Simulation summary

Formula, Symmetry, System, Functional, Remark, Result
Ta5HfSi4, No. 83, -, PET-OMat-S (machine-learned potential), -, lowest optical phonon frequency at Γ (imaginary shown as negative) 88.20 1/cm
ZrBi2BaO6, No. 146, -, MACE-MPA-0+D3(BJ) (machine-learned potential), -, lowest optical phonon frequency at Γ (imaginary shown as negative) 87.02 1/cm
Ga3InAs3Sb, No. 156, -, r²SCAN, -, lowest optical phonon frequency at Γ (imaginary shown as negative) 41.65 1/cm
ZnSnO3 (zinc tin trioxide), No. 38, -, rigid-ion Morse (force field), -, lowest optical phonon frequency at Γ (imaginary shown as negative) -56.88 1/cm
Al2InSb3, No. 44, sheared by +2.25% between the [010] and [100] axes, LDA, -, lowest optical phonon frequency at Γ (imaginary shown as negative) 49.96 1/cm
BiSrF5, No. 71, -, PET-MAD-S 1.6 (machine-learned potential), -, lowest optical phonon frequency at Γ (imaginary shown as negative) -117.1 1/cm
Ni3Co2W2, No. 65, -, SevenNet-0 (machine-learned potential), -, lowest optical phonon frequency at Γ (imaginary shown as negative) -60.01 1/cm
CuLaSeSO8, No. 156, -, SevenNet-l3i5 (machine-learned potential), -, lowest optical phonon frequency at Γ (imaginary shown as negative) -84.66 1/cm
InAlMn2, No. 123, -, PET-OMat-S (machine-learned potential), -, lowest optical phonon frequency at Γ (imaginary shown as negative) -56.60 1/cm
CH3Br, Cmc21, -, PBEsol+D3(BJ), -, lowest optical phonon frequency at Γ (imaginary shown as negative) 59.31 1/cm
NbFeGa5, P4/mmm, -, PET-OMat-S (machine-learned potential), -, lowest optical phonon frequency at Γ (imaginary shown as negative) 86.84 1/cm
HgMg5Se3Te3, No. 156, -, SevenNet-l3i5 (machine-learned potential), -, lowest optical phonon frequency at Γ (imaginary shown as negative) 20.90 1/cm
galena (lead monosulfide), No. 225, under biaxial strain of +1% in the (110) plane, r²SCAN, -, lowest optical phonon frequency at Γ (imaginary shown as negative) -26.15 1/cm
Ag3SO3F3, R3, -, PBEsol, doubtful: it relaxed to a cell whose proportions differ from the given one's by over 8%, lowest optical phonon frequency at Γ (imaginary shown as negative) 26.62 1/cm
C12H10N2Te2, P1, at 3 GPa, PET-OMAD-S+D3(BJ) (machine-learned potential), -, lowest optical phonon frequency at Γ (imaginary shown as negative) 54.78 1/cm
Al3Ga2BAs6, No. 8, -, GFN1-xTB (tight binding), -, lowest optical phonon frequency at Γ (imaginary shown as negative) 33.52 1/cm
GaNi3Pd4, No. 139, -, MACE-MPA-0 (machine-learned potential), -, lowest optical phonon frequency at Γ (imaginary shown as negative) 101.8 1/cm
PtLaIn2, No. 63, -, PBEsol, -, lowest optical phonon frequency at Γ (imaginary shown as negative) 65.05 1/cm
Ag5Pt3, No. 123, -, PET-MAD-S 1.6 (machine-learned potential), -, lowest optical phonon frequency at Γ (imaginary shown as negative) 36.05 1/cm
RbNaPo, P4/nmm, -, PET-MAD-S 1.6 (machine-learned potential), -, lowest optical phonon frequency at Γ (imaginary shown as negative) 42.16 1/cm
ZnPd5Zr, No. 123, -, PBEsol, -, lowest optical phonon frequency at Γ (imaginary shown as negative) 101.6 1/cm
Al6GaBN8, No. 156, -, PBEsol, -, "lowest optical phonon frequency at Γ (imaginary shown as negative) 82.38 1/cm; orientationally averaged electronic relative permittivity εr,∞ 4.818; orientationally averaged refractive index in the long-wavelength limit 2.195; birefringence (ne − no) 0.007"
Ag3Mg2Ba, No. 123, -, PET-OMat-S (machine-learned potential), -, lowest optical phonon frequency at Γ (imaginary shown as negative) 52.92 1/cm
PbGe4SiN8, No. 82, -, PET-OMat-S (machine-learned potential), -, lowest optical phonon frequency at Γ (imaginary shown as negative) 85.76 1/cm
Al2Co, No. 225, -, PBEsol, -, lowest optical phonon frequency at Γ (imaginary shown as negative) 282.3 1/cm
Hf6CN2, P-31m, -, PBEsol, -, lowest optical phonon frequency at Γ (imaginary shown as negative) 110.5 1/cm
Ga5SeS4, No. 71, -, PET-OMAD-S (machine-learned potential), -, lowest optical phonon frequency at Γ (imaginary shown as negative) 60.13 1/cm
Hg2STe, No. 160, -, Stillinger-Weber (force field), -, lowest optical phonon frequency at Γ (imaginary shown as negative) 45.12 1/cm
Al4GeSb2Se, No. 121, -, PET-MAD-S 1.6 (machine-learned potential), -, lowest optical phonon frequency at Γ (imaginary shown as negative) 76.36 1/cm
Pd5V4Nb, No. 123, -, PET-OMat-S (machine-learned potential), -, lowest optical phonon frequency at Γ (imaginary shown as negative) 54.38 1/cm
Al3ZnNi2Y3, No. 189, -, SevenNet-0 (machine-learned potential), -, lowest optical phonon frequency at Γ (imaginary shown as negative) 92.87 1/cm
AlSr2NbO6, P4/mmm, -, MACE-MPA-0 (machine-learned potential), -, lowest optical phonon frequency at Γ (imaginary shown as negative) 55.86 1/cm